DFT results

When Pd2Cu3Ga8 (space group Cmmm) is calculated with DFT (r2SCAN), the small-sphere absorption in water over the 400–700 nm range is 12 μm²/μm³ and the small-sphere absorption in water over the 700–1350 nm range is 3.6 μm²/μm³. We ran DFT (r2SCAN) on tetragonal Rh2Eu3B2N3 (space group I4/mmm, No. 139) and found that its small-sphere absorption in water over the 400–700 nm range is 26 μm²/μm³ and its small-sphere absorption in water over the 700–1350 nm range is 8.1 μm²/μm³. When rhombohedral Al2Zn15Sr2 (space group R-3m, No. 166) is calculated with DFT (r2SCAN), the small-sphere absorption in water over the 400–700 nm range is 7.8 μm²/μm³ and the small-sphere absorption in water over the 700–1350 nm range is 3.1 μm²/μm³. We ran DFT (r2SCAN) on tetragonal Sc6C2Sb3 (space group I4/mmm, No. 139) and found that its small-sphere absorption in water over the 400–700 nm range is 10 μm²/μm³ and its small-sphere absorption in water over the 700–1350 nm range is 5.4 μm²/μm³. When cubic Be13Ce (space group Fm-3c, No. 226) is calculated with DFT (r2SCAN), the small-sphere absorption in water over the 400–700 nm range is 14 μm²/μm³ and the small-sphere absorption in water over the 700–1350 nm range is 7.2 μm²/μm³. We ran DFT (r2SCAN) on tetragonal ZnPd7Ba2P3 (space group I-4m2, No. 119) and found that its small-sphere absorption in water over the 400–700 nm range is 22 μm²/μm³ and its small-sphere absorption in water over the 700–1350 nm range is 8.3 μm²/μm³. We ran DFT (r2SCAN) on hexagonal InMgSc (space group P63/mmc, No. 194) and found that its small-sphere absorption in water over the 400–700 nm range is 14 μm²/μm³ and its small-sphere absorption in water over the 700–1350 nm range is 4.1 μm²/μm³. We ran DFT (r2SCAN) on ZrRh3Ge2 (space group P63/mmc) and found that its small-sphere absorption in water over the 400–700 nm range is 9.8 μm²/μm³ and its small-sphere absorption in water over the 700–1350 nm range is 5.5 μm²/μm³. We ran DFT (r2SCAN) on cubic Zn2AcCa (space group Fm-3m, No. 225) and found that its small-sphere absorption in water over the 400–700 nm range is 18 μm²/μm³ and its small-sphere absorption in water over the 700–1350 nm range is 6.1 μm²/μm³. We ran DFT (r2SCAN) on hexagonal Rh6SrSiP3 (space group P-6m2, No. 187) and found that its small-sphere absorption in water over the 400–700 nm range is 13 μm²/μm³ and its small-sphere absorption in water over the 700–1350 nm range is 5.2 μm²/μm³. When tetragonal AlZnPt2Ca (space group I-4m2, No. 119) is calculated with DFT (r2SCAN), the small-sphere absorption in water over the 400–700 nm range is 23 μm²/μm³ and the small-sphere absorption in water over the 700–1350 nm range is 5.6 μm²/μm³. We ran DFT (r2SCAN) on Ta2V3Mo3 (space group Immm) and found that its small-sphere absorption in water over the 400–700 nm range is 11 μm²/μm³ and its small-sphere absorption in water over the 700–1350 nm range is 4.0 μm²/μm³. We ran DFT (r2SCAN) on cubic AuSb (space group Fm-3m, No. 225) and found that its small-sphere absorption in water over the 400–700 nm range is 7.8 μm²/μm³ and its small-sphere absorption in water over the 700–1350 nm range is 1.6 μm²/μm³. When rhombohedral Ta4C3 (space group R3m, No. 160) is calculated with DFT (r2SCAN), the small-sphere absorption in water over the 400–700 nm range is 13 μm²/μm³ and the small-sphere absorption in water over the 700–1350 nm range is 3.9 μm²/μm³. When monoclinic NbTaCuTe4 (space group Pm, No. 6) is calculated with DFT (r2SCAN), the small-sphere absorption in water over the 400–700 nm range is 9.6 μm²/μm³ and the small-sphere absorption in water over the 700–1350 nm range is 7.2 μm²/μm³. When orthorhombic Ga3Ca2Ge (space group Pmm2, No. 25) is calculated with DFT (r2SCAN), the small-sphere absorption in water over the 400–700 nm range is 11 μm²/μm³ and the small-sphere absorption in water over the 700–1350 nm range is 7.5 μm²/μm³.